With HSE06@PBE, we obtain for SnSi₄C₇ (#174) a calculated direct band gap of 0.760 eV.